{"compound": "α-cristobalite SiO2(101) surface with a single-silanol density of 4.9 nm⁻²", "system": "reaction O-H* + Si2Cl6 → O-Si(SiCl3)Cl2* + HCl (first ligand exchange; SiCl3 = trichlorosilyl), 1.63 nm² cell", "method": "transition-state theory on ωB97M-V//r2SCAN+rVV10 with a CCSD(T) cluster correction", "remark": "r2SCAN+rVV10 missed its lab check on barriers", "log10 of the rate constant of crossing the barrier in s⁻¹ (from the adsorbed state, 300 °C)": 4.5, "log10 of the rate constant of crossing the barrier in s⁻¹ (from the adsorbed state, 400 °C)": 5.6}
{"compound": "otherwise H-passivated Si(001) 2×1 strained +3.0% in plane", "system": "reaction Cl* + H* → HCl(g) (recombinative desorption; both atoms leave one Si atom) with both atoms from the first of two neighbouring top atoms that aren't dimerised (SiH-Cl and SiH-H), 2.51 nm² cell", "method": "transition-state theory on r2SCAN+rVV10", "remark": "this method missed its lab check on barriers", "log10 of the rate constant of crossing the barrier in s⁻¹ (400 °C)": -6.2, "log10 of the rate constant of crossing the barrier in s⁻¹ (600 °C)": -1.6, "log10 of the rate constant of crossing the barrier in s⁻¹ (800 °C)": 1.3, "log10 of the rate constant of crossing the barrier in s⁻¹ (1000 °C)": 3.3}
{"compound": "H-covered 4H-SiC(000-1) with bilayer steps, apart from the reacting sites", "system": "reaction SiH3* + H* → SiH2* + H2(g) (elimination from an adsorbed fragment; the group's H leaves with the other site's H) at an atom of a step's edge and the lower terrace's nearest (Si-SiH3 and C-H), 2.62 nm² cell", "method": "transition-state theory on RPBE//r2SCAN+rVV10", "remark": "not checked against measurements", "log10 of the rate constant of crossing the barrier in s⁻¹ (1100 °C)": 1.5, "log10 of the rate constant of crossing the barrier in s⁻¹ (1350 °C)": 3.2, "log10 of the rate constant of crossing the barrier in s⁻¹ (1600 °C)": 4.5}
{"compound": "amorphous Ta2O5 surface bearing 4.7 OH groups per nm²", "system": "reaction O-H* + TiCl4 → O-TiCl3* + HCl (first ligand exchange), 1.27 nm² cell", "method": "transition-state theory on r2SCAN+rVV10", "remark": "this method missed its lab check on barriers; a lower path may exist; one patch of a glass that a learned potential made", "log10 of the rate constant of crossing the barrier in s⁻¹ (from the adsorbed state, 100 °C)": 5.5, "log10 of the rate constant of crossing the barrier in s⁻¹ (from the adsorbed state, 200 °C)": 7.2, "log10 of the rate constant of crossing the barrier in s⁻¹ (from the adsorbed state, 300 °C)": 8.2, "log10 of the rate constant of crossing the barrier in s⁻¹ (from the adsorbed state, 400 °C)": 9.0}
{"compound": "2×1-reconstructed Ge(001), otherwise Cl-terminated", "system": "reaction PH3(g) → PH2* + H* (dissociative adsorption) at the two atoms of one dimer (bare Ge and bare Ge), 2.56 nm² cell", "method": "transition-state theory on r2SCAN+rVV10", "remark": "this method missed its lab check on barriers", "log10 of the rate constant of crossing the barrier in s⁻¹ (from the adsorbed state, 300 °C)": 4.1, "log10 of the rate constant of crossing the barrier in s⁻¹ (from the adsorbed state, 400 °C)": 5.3, "log10 of the rate constant of crossing the barrier in s⁻¹ (from the adsorbed state, 500 °C)": 6.2}
{"compound": "bare α-Al2O3(0001)", "system": "ligand transfer O* + BBr3 → O-BBr2* + Br*, which hands Br to a top Al atom (originally bonded to 3 O), 1.37 nm² cell", "method": "transition-state theory on rev-vdW-DF2//r2SCAN+rVV10", "remark": "not checked against measurements", "log10 of the rate constant of crossing the barrier in s⁻¹ (from the adsorbed state, 150 °C)": 11.5, "log10 of the rate constant of crossing the barrier in s⁻¹ (from the adsorbed state, 250 °C)": 11.8, "log10 of the rate constant of crossing the barrier in s⁻¹ (from the adsorbed state, 350 °C)": 12.0}
{"compound": "AlN(10-10), with one NH2 on each top Al and one H on each top N", "system": "reaction N-AlMe(OiPr)* + H → N-Al(OiPr)* + CH4 (ligand's removal by a hydrogen atom; following N-H* + AlMe2(OiPr) → N-AlMe(OiPr)* + CH4; the grafted Al is bonded to one N and one NH2 of the surface), 0.93 nm² cell", "method": "transition-state theory on rev-vdW-DF2//r2SCAN+rVV10", "remark": "not checked against measurements", "log10 of the rate constant of crossing the barrier in s⁻¹ (from the adsorbed state, 300 °C)": 5.5, "log10 of the rate constant of crossing the barrier in s⁻¹ (from the adsorbed state, 400 °C)": 6.6}
{"compound": "2×1-reconstructed Si(001), otherwise H-terminated", "system": "reaction BH2* + H* → BH* + H2(g) (elimination from an adsorbed fragment; the group's H leaves with the other site's H) at the two atoms of one dimer (Ge-BH2 and Ge-H), 2.36 nm² cell", "method": "transition-state theory on RPBE//r2SCAN+rVV10", "remark": "not checked against measurements; other bonds change too; the surface rearranged as it relaxed", "log10 of the rate constant of crossing the barrier in s⁻¹ (from the start of the path, 400 °C)": 3.9, "log10 of the rate constant of crossing the barrier in s⁻¹ (from the start of the path, 600 °C)": 6.4, "log10 of the rate constant of crossing the barrier in s⁻¹ (from the start of the path, 800 °C)": 8.0, "log10 of the rate constant of crossing the barrier in s⁻¹ (from the start of the path, 1000 °C)": 9.1}
{"compound": "clean (110)-oriented GaAs surface", "system": "reaction Be (adatom) + Ga (top layer) → Be (top layer) + Ga (adatom) (an adatom's exchange into the top layer), 1.35 nm² cell", "method": "transition-state theory on HSE06-D3(BJ)//r2SCAN+rVV10", "remark": "not checked against measurements", "log10 of the rate constant of crossing the barrier in s⁻¹ (400 °C)": 10.4, "log10 of the rate constant of crossing the barrier in s⁻¹ (550 °C)": 10.9, "log10 of the rate constant of crossing the barrier in s⁻¹ (700 °C)": 11.2}
{"compound": "InP(100)-(2×2), ending in P dimers with one H each", "system": "etch step *In + *PH + HF(g) + NH3(g) → *In-F + *PH-H + NH3(g) (HF splitting its H-F bond over In and PH, with NH3 as the proton's relay), 1.39 nm² cell", "method": "transition-state theory on RPBE//r2SCAN+rVV10", "remark": "not checked against measurements", "log10 of the rate constant of crossing the barrier in s⁻¹ (from the adsorbed state, 25 °C)": -0.7, "log10 of the rate constant of crossing the barrier in s⁻¹ (from the adsorbed state, 250 °C)": 4.9, "log10 of the rate constant of crossing the barrier in s⁻¹ (from the adsorbed state, 600 °C)": 7.9}
{"compound": "hydroxylated hexagonal La2O3(0001), with 10.0 OH per nm²", "system": "reaction O-H* + Ta(NtBu)(NEt2)3 → O-Ta(NtBu)(NEt2)2* + HNEt2 (first ligand exchange), 1.20 nm² cell", "method": "transition-state theory on r2SCAN+rVV10", "remark": "this method missed its lab check on barriers; crowded by its periodic images", "log10 of the rate constant of crossing the barrier in s⁻¹ (from the adsorbed state, 100 °C)": 9.5, "log10 of the rate constant of crossing the barrier in s⁻¹ (from the adsorbed state, 200 °C)": 10.2, "log10 of the rate constant of crossing the barrier in s⁻¹ (from the adsorbed state, 300 °C)": 10.6, "log10 of the rate constant of crossing the barrier in s⁻¹ (from the adsorbed state, 400 °C)": 10.9}
{"compound": "hydroxylated monoclinic HfO2(-111), with 2.3 terminal OH and 2.3 bridging OH per nm²", "system": "reaction O-H* + HfI4 → O-HfI3* + HI (first ligand exchange), 1.31 nm² cell", "method": "transition-state theory on r2SCAN+rVV10", "remark": "this method missed its lab check on barriers; a higher saddle may lie on the way; a lower path may exist; other bonds change too; the products lie above the transition state", "log10 of the rate constant of crossing the barrier in s⁻¹ (from the adsorbed state, 100 °C)": -0.7, "log10 of the rate constant of crossing the barrier in s⁻¹ (from the adsorbed state, 200 °C)": 2.2, "log10 of the rate constant of crossing the barrier in s⁻¹ (from the adsorbed state, 300 °C)": 4.0, "log10 of the rate constant of crossing the barrier in s⁻¹ (from the adsorbed state, 400 °C)": 5.4}
{"compound": "hydroxylated monoclinic ZrO2(-111), with 4.5 bridging OH per nm²", "system": "reaction O-H* + AlMe2Cl → O-AlMeCl* + CH4 (first ligand exchange), 1.33 nm² cell", "method": "transition-state theory on RPBE//r2SCAN+rVV10", "remark": "r2SCAN+rVV10 missed its lab check on barriers; a lower path may exist", "log10 of the rate constant of crossing the barrier in s⁻¹ (from the adsorbed state, 100 °C)": 6.7, "log10 of the rate constant of crossing the barrier in s⁻¹ (from the adsorbed state, 200 °C)": 8.1, "log10 of the rate constant of crossing the barrier in s⁻¹ (from the adsorbed state, 300 °C)": 9.0, "log10 of the rate constant of crossing the barrier in s⁻¹ (from the adsorbed state, 400 °C)": 9.6}
{"compound": "otherwise pristine GaAs(001)-(2×4)β2", "system": "reaction Ga(CH3)2* → GaCH3* + CH3* (decomposition of an adsorbed fragment; the group's CH3 moves to a surface Ga atom that is two bonds from its site, and its Ga atom bonds to a surface As atom that is bonded to its site) at a threefold atom at the trench's edge and the dimer atom that it bears (Ga-CH3 and As-Ga(CH3)2), 2.55 nm² cell", "method": "transition-state theory on RPBE//r2SCAN+rVV10", "remark": "r2SCAN+rVV10 missed its lab check on barriers; the surface rearranged as it relaxed", "log10 of the rate constant of crossing the barrier in s⁻¹ (400 °C)": 2.7, "log10 of the rate constant of crossing the barrier in s⁻¹ (550 °C)": 4.5, "log10 of the rate constant of crossing the barrier in s⁻¹ (700 °C)": 5.7}
{"compound": "β-Si3N4(0001) with 6.0 NH2 and 6.0 NH per nm²", "system": "etch step (*N)2(*NH)Zr(NH2) + HCl(g) → (*N)2(*NH)ZrCl + NH3(g) (HCl replacing NH2; Zr in place of the reacting Si atom; the site also has a dative bond to *NH), 1.50 nm² cell", "method": "transition-state theory on HSE06-D3(BJ)//r2SCAN+rVV10 with a ωB97M-V cluster correction", "remark": "r2SCAN+rVV10 missed its lab check on barriers; a barrierless path may exist; a higher saddle may lie on the way; the products lie above the transition state; the saddle covers only a later part of the step; the saddle may be that of another motion", "log10 of the rate constant of crossing the barrier in s⁻¹ (from the start of the path, 25 °C)": 6.3, "log10 of the rate constant of crossing the barrier in s⁻¹ (from the start of the path, 250 °C)": 9.1, "log10 of the rate constant of crossing the barrier in s⁻¹ (from the start of the path, 600 °C)": 10.6}
{"compound": "Rh(111) at a terrace loading of 9.1 F/nm²", "system": "etch step *RhF2 + *F → RhF3(g) (the Rh is an adatom, and takes F from the terrace), 0.99 nm² cell", "method": "transition-state theory on RPBE//r2SCAN+rVV10", "remark": "not checked against measurements; a higher saddle may lie on the way; its electronic state is in doubt; r2SCAN+rVV10's magnetism here may be an artefact; the products lie above the transition state", "log10 of the rate constant of crossing the barrier in s⁻¹ (25 °C)": 10.8, "log10 of the rate constant of crossing the barrier in s⁻¹ (250 °C)": 11.5, "log10 of the rate constant of crossing the barrier in s⁻¹ (600 °C)": 11.8}
{"compound": "otherwise uncovered Si(001)-2×1 surface, one As atom buried just below the reacting site", "system": "reaction H* + H* → H2(g) (recombinative desorption) at the two atoms of one dimer (Si-H and Si-H), 2.36 nm² cell", "method": "transition-state theory on rev-vdW-DF2//r2SCAN+rVV10", "remark": "r2SCAN+rVV10 missed its lab check on barriers", "log10 of the rate constant of crossing the barrier in s⁻¹ (400 °C)": -4.3, "log10 of the rate constant of crossing the barrier in s⁻¹ (600 °C)": -0.2, "log10 of the rate constant of crossing the barrier in s⁻¹ (800 °C)": 2.4, "log10 of the rate constant of crossing the barrier in s⁻¹ (1000 °C)": 4.1}
{"compound": "otherwise clean Ge(001)-2×1", "system": "reaction SiH2Cl* → SiH2* + Cl* (decomposition of an adsorbed fragment; the group's Cl moves to a surface Ge atom that is three or more bonds from its site, and its Si atom bonds to a surface Ge atom that is two bonds from its site) at the two atoms of one dimer (Ge-SiH2Cl and Sn-Cl), 2.56 nm² cell", "method": "transition-state theory on rev-vdW-DF2//r2SCAN+rVV10", "remark": "r2SCAN+rVV10 missed its lab check on barriers; a higher saddle may lie on the way; a lower path may exist; a state with two lone dangling bonds may have a lower, spin-polarized form; other bonds change too", "log10 of the rate constant of crossing the barrier in s⁻¹ (300 °C)": 3.2, "log10 of the rate constant of crossing the barrier in s⁻¹ (400 °C)": 4.5, "log10 of the rate constant of crossing the barrier in s⁻¹ (500 °C)": 5.5}
{"compound": "GaN(0001) 2×2 (N adatoms, H-covered)", "system": "reaction H* + H* → H2(g) (recombinative desorption) at an adatom and the nearest rest atom (N-H and Ga-H), 1.05 nm² cell", "method": "transition-state theory on r2SCAN+rVV10", "remark": "this method missed its lab check on barriers", "log10 of the rate constant of crossing the barrier in s⁻¹ (700 °C)": -2.1, "log10 of the rate constant of crossing the barrier in s⁻¹ (900 °C)": 0.6, "log10 of the rate constant of crossing the barrier in s⁻¹ (1100 °C)": 2.5}
{"compound": "Si(001)-2x1:H", "system": "reaction H* + H* → H2(g) (recombinative desorption) at the two atoms of one dimer (Si-H and Sn-H), 2.36 nm² cell", "method": "transition-state theory on HSE06-D3(BJ)//r2SCAN+rVV10 with a CCSD(T) cluster correction", "remark": "r2SCAN+rVV10 missed its lab check on barriers; a higher saddle may lie on the way; the surface rearranged as it relaxed", "log10 of the rate constant of crossing the barrier in s⁻¹ (400 °C)": -1.6, "log10 of the rate constant of crossing the barrier in s⁻¹ (600 °C)": 1.9, "log10 of the rate constant of crossing the barrier in s⁻¹ (800 °C)": 4.0, "log10 of the rate constant of crossing the barrier in s⁻¹ (1000 °C)": 5.5}
{"compound": "Si0.75Ge0.25(001) 2×1, H-covered, strained to Si, −1.0%", "system": "reaction H* + H* → H2(g) (recombinative desorption) at neighbouring atoms of two dimers in one row (Ge-H and Ge-H), 2.36 nm² cell", "method": "transition-state theory on HSE06-D3(BJ)//r2SCAN+rVV10", "remark": "r2SCAN+rVV10 missed its lab check on barriers; one random arrangement of the alloy", "log10 of the rate constant of crossing the barrier in s⁻¹ (400 °C)": 1.6, "log10 of the rate constant of crossing the barrier in s⁻¹ (600 °C)": 4.6, "log10 of the rate constant of crossing the barrier in s⁻¹ (800 °C)": 6.5, "log10 of the rate constant of crossing the barrier in s⁻¹ (1000 °C)": 7.8}
{"compound": "clean Si(001)-2×1, strained by −3.0% in its plane", "system": "reaction Sb (adatom) + Si (top layer) → Sb (top layer) + Si (adatom) (an adatom's exchange into the top layer), 2.22 nm² cell", "method": "transition-state theory on HSE06-D3(BJ)//r2SCAN+rVV10", "remark": "not checked against measurements", "log10 of the rate constant of crossing the barrier in s⁻¹ (400 °C)": 5.0, "log10 of the rate constant of crossing the barrier in s⁻¹ (600 °C)": 6.9, "log10 of the rate constant of crossing the barrier in s⁻¹ (800 °C)": 8.0, "log10 of the rate constant of crossing the barrier in s⁻¹ (1000 °C)": 8.8}